| Formula | Symmetry | Case | measured | Method | Result |
|---|---|---|---|---|---|
| Ga3AlAs4 | I-42m | - | - | HSEsol | ε$_{inf}$ 10.08; lowest zone-centre optical mode frequency 85 cm^-1; ω$_{max}$(Γ) with LO–TO splitting 380 cm^-1 |
| In3SeS3 | R3m | - | - | r2SCAN+rVV10, for the best-conducting or the mean polarisation | photon energy at which the interband ε$_{2}$ reaches 1 for the best-conducting or the mean polarization 2.30 eV; lowest plasmon energy ħω_p (highest-conductivity or averaged polarization) 1.40 eV |
| tetragonal MgAu$_{4}$Zn$_{3}$ | P4/mmm, no. 123 | - | - | r2SCAN meta-GGA | phonon-limited resistivity at room temperature along the most conductive direction (r2SCAN) 10.29 μΩ cm; maximum-to-minimum directional resistivity ratio from the r²SCAN functional 1.09; r2SCAN electron-phonon resistivity at 77 K in the Ziman approximation 2.49 μΩ cm; phonon-limited (1/ρ)(dρ/dT) at room temperature from r2SCAN 0.339 % per K; Drude mean free time of electrons at room temperature from the r2SCAN functional 6.0 fs; unscreened plasma frequency ω$_{p}$ from the r²SCAN functional 8.79 eV |
| VO(OH) | Cmc21 | - | - | r2SCAN+rVV10 | total magnetic moment per atom 0.0 μ_B/atom |
| orthorhombic iron(III) niobate | P2$_{1}$2$_{1}$2, no. 18 | - | - | r2SCAN+U, with HSE06's ε∞ | static relative permittivity 160 |
| orthorhombic W$_{3}$MoAl$_{4}$B$_{4}$ | Amm2, no. 38 | - | - | r2SCAN meta-GGA | heat of formation -0.4 eV atom⁻¹ |
| monoclinic CuMgInTe$_{3}$ | Cm, no. 8 | - | - | HSE06 hybrid DFT | computed minimum direct energy gap 1.42 eV |
| orthorhombic boron oxide | Aea2, no. 41 | temperature: 300 | B2O3 (amorphous): thermal conductivity = 0.58 W/(m K) (300 K) | r2SCAN meta-GGA | c-axis lattice thermal conductivity at room temperature from the Boltzmann transport equation with r2SCAN 63.67 W/m-K |
| rhombohedral K$_{4}$BeSb$_{2}$(0001) surface | R$\bar{3}$m, no. 166 | - | - | r2SCAN+rVV10 | specific surface energy 0.2 J m-2 |
| triclinic HfZrCu$_{2}$ | P1, no. 1 | - | - | r2SCAN, Reuss's bound at 300 K | B$_{R}$ (300 K, r2SCAN) 126.2 GPa |
| orthorhombic PrHf$_{2}$F$_{11}$ | Ibam, no. 72 | - | - | r2SCAN meta-GGA | static relative permittivity 7 |
| Mn2Ge | P-62m | transition: Curie | - | r2SCAN disordered spins | mean-field Curie temperature from disordered local moments 805 K |